HSE12 gives a sheet of SbSeCl in P3m1, No. 156 (2L) a computed smallest direct gap of 1.520 eV.

r²SCAN gives an O$_\text{F}$ center in sellaite (MgF$_{2}$) (O doping level: 12.5%) a net spin moment of the cell of 1 μB and a largest spin moment on one atom of 0.808 μB.

r2SCAN+D3(BJ) predicts that a neutral N interstitial in Hf2Te3 in R-3 (30-atom cell) has a density of states within about 0.4 eV of the Fermi level of 0.405 states/eV per atom.

r²SCAN predicts that TaCrGaC in P-3m1, No. 164 has a density of states within about 0.4 eV of the Fermi level of 0.607 states/eV per atom.

SevenNet-0 (machine-learned potential) predicts that Cu$_{2}$BiO$_{3}$ in P2$_{1}$/c, No. 14 has a bulk modulus of 110 GPa.

HSE06 predicts that Hf$_{5}$Rh$_{4}$Zn in P4/mmm, No. 123 has a computed band gap of 0.00 eV.

PBEsol+DMFT predicts that V$_{3}$W$_{5}$ in Im-3m, No. 229 has a largest lasting moment of a d shell in the paramagnet of 0.071 μB, a largest instantaneous moment of a d shell of 1.781 μB and a mass enhancement of the quasiparticles of 1.090.

DD-r2SCANH predicts that Nb substituting for Ge in Sr2GeO4 in P21/c (1 in 4) has a computed widest gap near the Fermi level of 3.498 eV, a computed gap between filled and empty levels of 2.816 eV, a net spin moment of the cell of 1 μB and a largest spin moment on one atom of 0.696 μB.

r²SCAN gives a Te$_\text{As}$ center (site 1 of 3) in In$_{2}$Ga$_{3}$As$_{3}$Sb$_{2}$ in Cm, No. 8 (on 1 of 9 sublattice sites) (remark: doubtful) a lattice constant a of 14.25 Å, a lattice constant c of 10.52 Å and a change in volume per atom of 2.822 %.

r²SCAN gives a Cu$_\text{Ta}$ center in Ca$_{2}$Ta$_{2}$O$_{7}$ in Fd-3m, No. 227 (on 1 of 8 sublattice sites) (remark: doubtful: the moment doesn't fit the electron count, so bands are partly filled on this k-mesh) a net spin moment of the cell of 0.667 μB and a largest spin moment on one atom of 0.225 μB.

PBEsol predicts that a neutral F$_\text{i}$ center in ReAgF$_{6}$ in R-3, No. 148 (32-atom supercell) has a density of states within about 0.4 eV of the Fermi level of 0.453 states/eV per atom, a spin polarisation near the Fermi level of 99.09 %, a net spin moment of the cell of 7 μB and a largest spin moment on one atom of 1.039 μB.

r²SCAN predicts that Pt$_{2}$Pd$_{4}$In in C2/m, No. 12 has a formation energy of -0.31 eV per atom.

vdW-DF-C09 gives Ir$_{2}$CuZn$_{3}$ in P2/m, No. 10 a density of states within about 0.4 eV of the Fermi level of 0.277 states/eV per atom.

vdW-DF2 gives a neutral Pd$_\text{Si}$ center (6-fold site) in Pd$_{2}$AuSi$_{4}$ in R-3m, No. 166 (28-atom supercell) a density of states within about 0.4 eV of the Fermi level of 0.364 states/eV per atom.

HSE06 gives the (100) surface of YRhAu2 in I-4m2 (10.4 Å film) a density of states within about 0.2 eV of the Fermi level of 0.335 states/eV per atom.

LDA gives the SnGe (001) surface in Pmma, No. 51 (d$_{slab}$ = 12.3 Å, hydrogen termination) an electron affinity of 4.42 eV.